Simulation summary

Lu3In5 (Cmmm), on the lattice of Sc3In5
functional: DFT-PBEsol
computed band gap: 0.0 eV

C7H6ClNO2 (P-1), at 1.5 GPa
functional: DFT (LDA)
remark: doubtful
electron band mass: 4.44 m_0

rhombohedral KTlPb2Br6 (R3, rhombohedral)
functional: PET-OMAD-S (machine-learned potential)
elastic stiffness constant C44: 7.51 GPa
Poisson's ratio (Voigt–Reuss–Hill average): 0.377
longitudinal sound speed in the polycrystalline material: 2.271 km s⁻¹
polycrystalline shear wave velocity: 1.010 km s⁻¹
Debye temperature from elastic wave velocities: 101.6 K

trigonal CdTiSO6 (P-31c, trigonal)
functional: PET-MAD-S 1.6 (machine-learned potential)
average volume per atom: 11 Å³ per atom

tetragonal K2MoBr5I (I4mm, tetragonal)
functional: DFT-PBEsol
formation energy from the elements: -1.2 eV/atom

trigonal Ti3W3Al2C4 (P3m1, trigonal), -0.8% [0001] uniaxial strain
functional: DFT-PBEsol
DOS within ~0.4 eV of E_F: 0.376 states/eV per atom
strain energy: 0.778 meV/atom
σ_uniaxial (tensile > 0): -2.510 GPa

monoclinic CuHg2InS4 (Cm, monoclinic), (100) biaxial strain, ε = -3.6%
functional: DFT (r2SCAN)
distance from S to its farthest first-shell neighbor: 2.625 Å
relative change in the (100) interplanar spacing: 2.892 %

orthorhombic Mg3MoN4 (Pmn21, orthorhombic), (010) biaxial strain, ε = +0.75%
functional: DFT (r2SCAN)
strain energy: 0.804 meV/atom
direction-averaged in-plane stress σ_ip (positive for tension): 1.501 GPa

tetragonal Gd2Ni2In (P4/mbm, tetragonal)
functional: DFT-PBEsol
average volume per atom: 19 Å³ per atom

alpha-cesium lead triiodide
functional: HSE06@PBE
computed band gap: 1.8 eV

rhombohedral Mn2Co4AlGe (R-3m, rhombohedral)
functional: DFT (r2SCAN)
incompressibility: 204 GPa

orthorhombic Fe7Mn (Pmmm, orthorhombic)
functional: DFT (r2SCAN)
average volume per atom: 12 Å³ per atom

tetragonal Co9B2Ge4 (I-42m, tetragonal), +1.5% [001] uniaxial strain
functional: DFT (r2SCAN)
magnetic moment: 0.5 μ_B/atom

tetragonal In2SiSTe2 (I4mm, tetragonal)
functional: DFT-PBEsol
average volume per atom: 27 Å³ per atom

monoclinic C2H8CdI2N4O2 (P21/c, monoclinic)
functional: SevenNet-l3i5+D3(BJ) (machine-learned potential)
shear modulus (VRH average): 5.12 GPa
polycrystalline Young's modulus (Hill): 13.60 GPa
Poisson's ratio (Voigt–Reuss–Hill average): 0.328
longitudinal sound speed in the polycrystalline material: 2.504 km s⁻¹
polycrystalline shear wave velocity: 1.268 km s⁻¹
Debye temperature from elastic wave velocities: 178.4 K

orthorhombic In7Pb5 (Pmm2, orthorhombic), (001) biaxial strain, ε = +0.75%
functional: HISS
remark: doubtful
strain energy: 0.448 meV/atom